DFT results

| compound | case | functional | remark | result |
|---|---|---|---|---|
| rutile TiO2 | (110) film clamped to the lattice of IrO2, space group Cmm2, the ideal rutile cell's axes a ≤ b, single domain at 0 K and fixed strain | DFT (PBEsol) | the same calculation in r2SCAN+rVV10 missed its lab check; the cell is polar, so this may be a frozen ferroelectric's response; undoped rutile TiO2 comes out much too soft | permittivity between fields of ±1 MV/cm (normal to the film) 82.8; polarization induced by 1 MV/cm (normal to the film) 7.24 μC/cm²; energy density stored at 1 MV/cm (normal to the film) 3.59 J/cm³ |
| rock-salt MgO with 4 Be for Mg in 16 formula units | one quasi-random cell, (111) film clamped to the lattice of TiN, space group P1, pseudocubic axes a ≤ b ≤ c, single domain at 0 K and fixed strain | DFT (LDA) | not checked against measurements; for one orientation of the dopants; r2SCAN+rVV10 misses the rise in permittivity seen in real (Be,Mg)O films | permittivity between fields of ±1 MV/cm (normal to the film) 9.36; polarization induced by 1 MV/cm (normal to the film) 0.74 μC/cm²; energy density stored at 1 MV/cm (normal to the film) 0.37 J/cm³ |
| periodic stack of TiO2 and HfO2 (001) layers sharing one rutile lattice | 5/1 cation-layer stacking, stress-free C2/m structure, ideal rutile axes, a ≤ b, monodomain, clamped-cell response at 0 K | DFT (LDA) | the same calculation in r2SCAN+rVV10 missed its lab check; the rutile cell can't hold a distortion that may lower it; undoped rutile TiO2 comes out much too soft | permittivity between fields of ±1 MV/cm (normal to the layers) 235; polarization induced by 1 MV/cm (normal to the layers) 20.70 μC/cm²; energy density stored at 1 MV/cm (normal to the layers) 8.73 J/cm³ |
| anatase TiO2 co-doped with 2 Y and 1 W on Ti sites per 8 formula units | energetically most favorable arrangement found, stress-free cell (P1), referred to ideal anatase axes with a ≤ b, mechanically clamped single-domain response at 0 K | DFT (LDA) | the same calculation in r2SCAN+rVV10 missed its lab check; the anatase cell is partly reconstructed; the cell is polar, so this may be a frozen ferroelectric's response | permittivity between fields of ±1 MV/cm (along b) 72.4; polarization induced by 1 MV/cm (along b, in the stiffer sense) 5.66 μC/cm²; energy density stored at 1 MV/cm (along b, in the stiffer sense) 2.14 J/cm³; polarization induced by 1 MV/cm (along b, in the softer sense) 6.98 μC/cm²; energy density stored at 1 MV/cm (along b, in the softer sense) 2.29 J/cm³ |
| Hf-alloyed SrTiO3 perovskite with 1 Hf on the Ti sublattice per 4 formula units | (001) epilayer lattice-locked to SrVO3, P4 symmetry, pseudocubic axes ordered a ≤ b, one domain, strain held constant at 0 K | r²SCAN+rVV10 with PBEsol's Born charges and ε∞ | this method missed its lab check; for one orientation of the dopants; the cell is polar, so this may be a frozen ferroelectric's response; omits the quantum motion that keeps real SrTiO3 non-polar | permittivity between fields of ±1 MV/cm (normal to the film) 39.7; polarization induced by 1 MV/cm (normal to the film, in the stiffer sense) 3.30 μC/cm²; energy density stored at 1 MV/cm (normal to the film, in the stiffer sense) 1.67 J/cm³ |
| perovskite SrTiO3 | (110) film clamped to the lattice of SrVO3, space group Imm2, pseudocubic axes a ≤ b, single domain at 0 K and fixed strain | r²SCAN+rVV10 with PBEsol's Born charges and ε∞ | this method missed its lab check; functionals disagree on whether it's polar; seems to include a switch that may be irreversible; the cell is polar, so this may be a frozen ferroelectric's response; omits the quantum motion that keeps real SrTiO3 non-polar | permittivity between fields of ±1 MV/cm (normal to the film) 248; polarization induced by 1 MV/cm (normal to the film, in the stiffer sense) 16.72 μC/cm²; energy density stored at 1 MV/cm (normal to the film, in the stiffer sense) 5.67 J/cm³ |
| RP-structured Ca2ZrO4 | (001) film at -2% biaxial strain, space group Pbca, the ideal Ruddlesden-Popper cell's axes a ≤ b, single domain at 0 K and fixed strain | DFT (LDA) | not checked against measurements | permittivity between fields of ±1 MV/cm (normal to the film) 16.4; polarization induced by 1 MV/cm (normal to the film) 1.37 μC/cm²; energy density stored at 1 MV/cm (normal to the film) 0.68 J/cm³ |
| anatase TiO2 with 1 Zn for Ti and 1 interstitial Zn in 8 formula units | lowest arrangement found, stress-free, space group P1, the ideal anatase cell's axes a ≤ b, single domain at 0 K and fixed strain | r²SCAN+rVV10 with PBEsol's Born charges and ε∞ | this method missed its lab check; the cell is polar, so this may be a frozen ferroelectric's response | permittivity between fields of ±1 MV/cm (along b) 49.2; polarization induced by 1 MV/cm (along b, in the stiffer sense) 4.00 μC/cm²; energy density stored at 1 MV/cm (along b, in the stiffer sense) 1.97 J/cm³; polarization induced by 1 MV/cm (along b, in the softer sense) 4.54 μC/cm²; energy density stored at 1 MV/cm (along b, in the softer sense) 2.33 J/cm³ |
| (111) superlattice composed of the perovskites SrTiO3 and CaTiO3 | 1 and 3 cation planes in turn, stress-free, space group P21, pseudocubic axes a ≤ b ≤ c, single domain at 0 K and fixed strain | DFT (LDA) | the same calculation in r2SCAN+rVV10 missed its lab check; functionals disagree on how polar it is; the cell is polar, so this may be a frozen ferroelectric's response; omits the quantum motion that keeps real SrTiO3 non-polar | permittivity between fields of ±1 MV/cm (normal to the layers) 168; polarization induced by 1 MV/cm (normal to the layers) 14.75 μC/cm²; energy density stored at 1 MV/cm (normal to the layers) 6.64 J/cm³ |
| TiO2 in the rutile structure with Ce occupying 3 of the Ti sites in 8 formula units | one quasi-random cell, stress-free, space group C2, the ideal rutile cell's axes a ≤ b, single domain at 0 K and fixed strain | DFT (PBEsol) | the same calculation in r2SCAN+rVV10 missed its lab check; the cell is polar, so this may be a frozen ferroelectric's response; undoped rutile TiO2 comes out much too soft | permittivity between fields of ±1 MV/cm (along c) 58.4; polarization induced by 1 MV/cm (along c) 5.08 μC/cm²; energy density stored at 1 MV/cm (along c) 2.52 J/cm³ |
| periodic stack of TiO2 and HfO2 (001) layers sharing one rutile lattice | 1 and 3 cation planes in turn, stress-free, space group Cmmm, the ideal rutile cell's axes a ≤ b, single domain at 0 K and fixed strain | DFT (LDA) | the same calculation in r2SCAN+rVV10 missed its lab check; undoped rutile TiO2 comes out much too soft | permittivity between fields of ±1 MV/cm (normal to the layers) 52.4; polarization induced by 1 MV/cm (normal to the layers) 4.55 μC/cm²; energy density stored at 1 MV/cm (normal to the layers) 2.26 J/cm³ |
| rutile TiO2 supercell (16 formula units) containing 1 oxygen vacancy and 1 Ba substituting for Ti | lowest-energy configuration found, relaxed to zero stress, space group P1, ideal rutile axes with a ≤ b, single domain at 0 K and constant strain | DFT (PBEsol) | the same calculation in r2SCAN+rVV10 missed its lab check; the rutile cell is partly reconstructed; the rutile cell can't hold a distortion that may lower it; the cell is polar, so this may be a frozen ferroelectric's response; undoped rutile TiO2 comes out much too soft | permittivity between fields of ±1 MV/cm (along c) 82.8; polarization induced by 1 MV/cm (along c, in the stiffer sense) 7.15 μC/cm²; energy density stored at 1 MV/cm (along c, in the stiffer sense) 3.56 J/cm³; polarization induced by 1 MV/cm (along c, in the softer sense) 7.34 μC/cm²; energy density stored at 1 MV/cm (along c, in the softer sense) 3.70 J/cm³ |
| 8-formula-unit anatase TiO2 cell containing 1 substitutional Bi_Ti and 1 interstitial H_i | energetically most favorable arrangement found, stress-free cell (P1), referred to ideal anatase axes with a ≤ b, mechanically clamped single-domain response at 0 K | DFT (PBEsol) | the same calculation in r2SCAN+rVV10 missed its lab check; the cell is polar, so this may be a frozen ferroelectric's response | permittivity between fields of ±1 MV/cm (along b) 65.7; polarization induced by 1 MV/cm (along b, in the stiffer sense) 5.13 μC/cm²; energy density stored at 1 MV/cm (along b, in the stiffer sense) 2.34 J/cm³; polarization induced by 1 MV/cm (along b, in the softer sense) 6.32 μC/cm²; energy density stored at 1 MV/cm (along b, in the softer sense) 2.92 J/cm³ |
| TiO2 in the rutile structure with Si occupying 1 of the Ti sites in 8 formula units | stress-free, space group C2/m, the ideal rutile cell's axes a ≤ b, single domain at 0 K and fixed strain | DFT (LDA) | the same calculation in r2SCAN+rVV10 missed its lab check; undoped rutile TiO2 comes out much too soft | permittivity between fields of ±1 MV/cm (along c) 118; polarization induced by 1 MV/cm (along c) 10.39 μC/cm²; energy density stored at 1 MV/cm (along c) 5.09 J/cm³ |
| periodic stack of TiO2 and SnO2 (001) layers sharing one rutile lattice | 3 and 3 cation planes in turn, stress-free, space group Amm2, the ideal rutile cell's axes a ≤ b, single domain at 0 K and fixed strain | DFT (PBEsol) | the same calculation in r2SCAN+rVV10 missed its lab check; the cell is polar, so this may be a frozen ferroelectric's response; undoped rutile TiO2 comes out much too soft | permittivity between fields of ±1 MV/cm (normal to the layers) 25.7; polarization induced by 1 MV/cm (normal to the layers) 2.19 μC/cm²; energy density stored at 1 MV/cm (normal to the layers) 1.09 J/cm³ |
| perovskite (SrTiO3)_8 cell with N occupying 2 of the O positions and 1 more left vacant | most stable configuration found, fully relaxed, P1 symmetry, pseudocubic a ≤ b ≤ c, clamped single-domain values at 0 K | DFT (LDA) | the same calculation in r2SCAN+rVV10 missed its lab check; functionals disagree on whether it's polar; the cell is polar, so this may be a frozen ferroelectric's response; omits the quantum motion that keeps real SrTiO3 non-polar | permittivity between fields of ±1 MV/cm (along b) 123; polarization induced by 1 MV/cm (along b, in the stiffer sense) 10.69 μC/cm²; energy density stored at 1 MV/cm (along b, in the stiffer sense) 4.37 J/cm³; polarization induced by 1 MV/cm (along b, in the softer sense) 10.98 μC/cm²; energy density stored at 1 MV/cm (along b, in the softer sense) 4.70 J/cm³ |